Computed values

* Sc2InAlN4 (#123), (110) surface plane, film thickness 6.7 Å: DFT-HSE06 conduction band minimum below the vacuum level 3.05 eV
* CsTaP2O8 (#12), neutral interstitial phosphorus (P_i), 48-atom host supercell: DFT-HSE06 (remark: doubtful) theoretical widest DOS gap near the Fermi level EF 2.032 eV
* KBiO2 (#15), (100) surface plane, film thickness 9.6 Å: mTASK conduction band minimum below the vacuum level 1.43 eV
* Mg3CdSe4 (#215), neutral cadmium antisite on the magnesium site (CdMg), 32-atom host supercell: AM05 theoretical widest DOS gap near the Fermi level EF 1.883 eV, theoretical electronic gap between occupied and empty levels 1.883 eV
* Mo3Ir (#223), zinc replacing iridium (ZnIr), 1-in-8 replacement: SOGGA substitution energy 0.41 eV
* HfPd2Cu (#123), neutral palladium monovacancy (VPd), 32 atoms per supercell, pure elements as reference: DFT-HSE06 (remark: doubtful: it includes the strain energy of another functional's geometry) formation energy E_f 2.69 eV
* AuAg6Zn2, (110) film, approximately 11 Å thick, indexed in the ordered unit cell, with Pd on the outermost Ag sites: DFT-HSE06 (remark: doubtful: the cells may differ in a second way, such as a distortion that only some of them made, so their differences needn't come from the stated change) workfunction 4.57 eV
* Y2IrSi2 (C2/m), Ag substituting for Ir, 1 in 6: PET-OMat-S (machine-learned potential) substitution energy 1.74 eV
* Y2AgGa9 (#123): BEEF-vdW DOS within ~0.4 eV of EF 0.310 states/eV per atom
* cubic BaZrO3 (Pm-3m), As substituting for O, 1 in 24: PBEsol+SOC net magnetic moment of the simulation cell (spin only) 0.976 Bohr magnetons, maximum local spin moment 0.309 Bohr magnetons, maximum absolute site-resolved orbital moment m_orb 0.004 Bohr magnetons
* Ga5PAs2Sb2 (#8), (010) surface plane, film thickness 6.1 Å: DFT-PBEsol conduction band minimum below the vacuum level 4.84 eV
* ZrNi2Si (#194): MACE-MPA-0 (machine-learned potential) GH 94.22 GPa, Hill-averaged Young's modulus 239.4 GPa, elastic tensor component C11 310.3 GPa, elastic tensor component C12 146.8 GPa, elastic tensor component C13 86.30 GPa, elastic tensor component C33 310.9 GPa
* scheelite-type BaWO4 (#88), lead replacing tungsten (PbW), dopant: Pb, 12.5%: DFT-PBEsol c-axis lattice parameter 12.50 Å, ⟨dNN⟩ (dopant site, 4-fold coordination) 2.084 Å, change in cell volume per atom 0.074 %
* YPdSn (P-62m): r2SCAN+SOC DOS within ~0.4 eV of EF 0.369 states/eV per atom
* CaPdIn2 (#63): DFT-PBEsol DOS within ~0.2 eV of EF 0.412 states/eV per atom, GH 29.17 GPa, Hill-averaged Young's modulus 76.65 GPa, Poisson's ratio νH in the Hill approximation 0.314, polycrystalline longitudinal sound velocity 3.906 km/s, polycrystalline transverse sound velocity 2.034 km/s
* Fe2Co3, (0001) film, slab thickness ca. 8 Å, Miller indices {111} in the underlying cubic lattice, Mn substitution at the outermost Co positions: DFT-PBEsol magnetic moment per atom 2.44 μ_B/atom
* Ti4ZnInO2 (#187), neutral zinc antisite on the titanium site (ZnTi) (site 2 of 2), 32-atom host supercell: DFT-PBEsol DOS within ~0.4 eV of EF 0.614 states/eV per atom
* AlSb (P42/mnm), (100) surface, 15.0 Å film: DFT-PBEsol conduction band minimum below the vacuum level 4.75 eV; vs experiment: AlSb (zincblende, F-43m): electron affinity = 3.6 eV (300 K)
* CrMoB (P4/nbm): BEEF-vdW DOS within ~0.4 eV of EF 0.772 states/eV per atom
* NbRuNiAl (#119), (100) surface plane, film thickness 6.0 Å: DFT-HSE06 workfunction 4.21 eV
* Zr4InC2Se (P-6m2), Sn substituting for Zr (site 2 of 2), 1 in 16: r2SCAN+SOC DOS within ~0.4 eV of EF 0.296 states/eV per atom
* SrMgSn (#62), (010) surface plane, film thickness 9.7 Å: HSEsol theoretical band gap Eg 0.39 eV
* P4N6O (#58), (010) surface plane, film thickness 6.9 Å: DFT-HSE06 conduction band minimum below the vacuum level 3.74 eV
* Hf3Ir3GaGe2 (#189), (10-10) surface plane, film thickness 16.9 Å: DFT-r2SCAN workfunction 4.12 eV
* TaPd (P4/mmm), (110) surface, 9.8 Å film: r2SCAN+SOC DOS within ~0.2 eV of EF 0.924 states/eV per atom
* triclinic CuWO4, niobium replacing tungsten (NbW), 1-in-4 replacement: GAM (remark: not the ground state) net magnetic moment of the simulation cell (spin only) 2.992 Bohr magnetons, maximum local spin moment 0.545 Bohr magnetons
* Ba3Pd2Zn4 (#12), nickel replacing zinc (NiZn) (next to 1 Pd and 2 Zn), 1-in-12 replacement: r2SCAN+rVV10 (remark: doubtful: it includes the strain energy of another functional's geometry) substitution energy 0.49 eV
* YRhBi2 (#129), neutral yttrium monovacancy (VY), 32-atom host supercell: BEEF-vdW DOS within ~0.4 eV of EF 0.668 states/eV per atom
* Ru2NiCuAl4 (#107), (100) surface plane, film thickness 6.0 Å: DFT-HSE06 theoretical band gap Eg 0.00 eV
* Cu7Al3 (C2/m), (110) surface, 10.7 Å film: DFT-r2SCAN workfunction 4.51 eV
* ScMnFe4 (F-43m): r2SCAN+rVV10 (remark: doubtful: it includes the strain energy of another functional's geometry) heat of formation -0.02 eV atom⁻¹
* Mg3AgIn12 (P4/mmm), neutral In vacancy (site 1 of 5), 32-atom cell: DFT-r2SCAN DOS within ~0.4 eV of EF 0.414 states/eV per atom